DFT results

compound  system  method  remark  lowest-formation-energy charge state with the Fermi level at the valence band edge of 4H-SiC [e]  defect charge state with the Fermi level at the conduction band edge of 4H-SiC [e]
a C dangling bond (backed by three Si) with added O near the interface of SiO2 on the polar faces of 4H-SiC  0.9 Å into the 4H-SiC from interface 2, the C face, (000-1), of 4H-SiC against SiO2  HISS  one site in one model; shallow levels aren't counted; a lower structure may be missing; the passivant also bonds to other atoms  1  -1